First-principles data

Task: estimate the PBEsol on r²SCAN+rVV10 geometries result for an unsupported 3-cation-layer HfO₂ (111) slab cleaved from the centrosymmetric orthorhombic Pbcn phase (indices in the a, b, c = 4.9, 5.7, 5.2 Å setting, adsorbate-free) (remark: not checked against measurements; it may have no barrier to the lower form; only metastable).
Answer: surface energy (mean of both faces) 1.36 J/m^2, energy above the bulk monoclinic (P21/c) polymorph 812.6 meV per cation and abs(E_vac(top face) − E_vac(bottom face)) 0.00 eV

Q: What does r²SCAN on r²SCAN+rVV10 geometries give for a free-standing (100) slab of polar orthorhombic (Pca21) ZrO₂ with 6 cation layers (polar axis ∥ c, biaxial strain ε = +1.5%, uncapped) (remark: not checked against measurements; it may have no barrier to the lower form; only metastable)?
A: The surface energy (mean of both faces, relative to the equally strained crystal) is 1.49 J/m^2, the ΔE vs. unstrained bulk m-phase (P21/c) is 475.1 meV per cation and the abs(E_vac(top face) − E_vac(bottom face)) is 0.00 eV.

Q: What does r²SCAN on r²SCAN+rVV10 geometries give for a free-standing (100) film of 6 cation layers cut from α-PbO2-type (Pbcn) TiO2 (indexed on a 4.5 × 5.5 × 4.9 Å cell, bare) (remark: not checked against measurements)?
A: The surface energy (mean of both faces) is 1.48 J/m^2 and the abs(E_vac(top face) − E_vac(bottom face)) is 0.00 eV.

Q: What does r²SCAN+rVV10 give for a freestanding (100)-oriented monoclinic Hf₀.₅Zr₀.₅O₂ (P21/c) thin film with a thickness of 6 cation layers (alternating planes of hafnium and zirconium, 2 by 1 cell, pristine surfaces) (remark: not checked against measurements)?
A: The surface energy (mean of both faces) is 2.06 J/m^2, the energy above the bulk monoclinic (P21/c) polymorph is 589.2 meV per cation and the abs(E_vac(top face) − E_vac(bottom face)) is 0.00 eV.

Q: What does rev-vdW-DF2 give for a (211)-oriented CoSi₂ surface (space group Fm3̄m) (remark: not checked against measurements)?
A: The surface energy is 2.06 J/m^2.

Task: estimate the r²SCAN+rVV10 result for a free-standing (010) nanosheet of β-Ga₂O₃ (C2/m) containing 5 layers of cations (indices in the a, b, c = 12.2, 3.0, 5.8 Å setting, adsorbate-free) (remark: not checked against measurements; it may have no barrier to the lower form; only metastable).
Answer: surface energy (mean of both faces) 1.97 J/m^2, energy relative to the bulk β (C2/m) phase 849.4 meV per cation, energy relative to the most stable structure found for this film 102 meV per cation and abs(E_vac(top face) − E_vac(bottom face)) 0.77 eV

Q: What does LDA on r²SCAN+rVV10 geometries give for a freestanding MgO thin film with (110) surfaces and 7 cation layers derived from the Fm-3m rocksalt structure (bare surfaces) (remark: not checked against measurements)?
A: The surface energy (mean of both faces) is 2.55 J/m^2, the energy relative to the bulk rock salt (Fm-3m) phase is 563.9 meV per cation and the abs(E_vac(top face) − E_vac(bottom face)) is 0.00 eV.

Experiment gives Pt (Fm-3m) a mean surface energy of 2.28 J/m² (at the melting point).
Q: What does PBEsol give for a (557)-oriented Pt surface (space group Fm3̄m) (unreconstructed (111) vicinal) (remark: not checked against measurements)?
A: The surface energy is 1.97 J/m^2.